We ran HSE06-D3(BJ)//r2SCAN+rVV10 on a neutral C atom on Ge's site in Cl-covered Ge(001)-2×1 (1.28 nm² cell) (remark: r2SCAN+rVV10 missed its lab check) and found that its E_seg, 9th → 1st (outermost) layer (negative if favorable) is 0.11 eV, its segregation energy from the ninth to the second atomic layer, negative if favourable is -0.47 eV, its third-layer segregation energy between the dimer rows, referenced to the ninth layer, negative if favourable is 0.40 eV, its layer-9-to-layer-3 segregation energy, beneath-dimer-row position, negative values favour segregation is -0.46 eV, its ΔE_seg (L9 → L4, trough site between dimer rows), <0 favourable is 0.30 eV and its layer-9-to-layer-4 segregation energy, beneath-dimer-row position, negative values favour segregation is -0.38 eV.
We ran PBEsol (partly with r2SCAN force constants) + T-matrix and Boltzmann transport on substitutional selenium on the germanium site (SeGe) in zincblende GeSi (ordered cell, defect charge +1, 1 unpaired spin, no phonon scattering by free carriers) (remark: the same calculation in r2SCAN missed its lab check on dopants that give free carriers; leaves out scattering by the defect's spin or reorientation; from a small supercell, whose images affect the defect strongly; the real, disordered material conducts heat much less well) and found that its κph (T = 300 K, n_def = 1 × 10¹⁷ cm⁻³) is 108 W/(m K), its lattice thermal conductivity κL (300 K, 1e18 defects/cm³) is 105 W/(m K), its phonon contribution to the thermal conductivity at room temperature with 1 × 10¹⁹ defects per cm³ is 87.0 W/(m K), its lattice heat conductivity for 1 × 10²⁰ defects per cubic centimetre at room temperature is 47.0 W/(m K) and its lattice thermal conductivity (LTC) with 1 × 10^21 defects/cm^3 at room temperature is 16.7 W/(m K).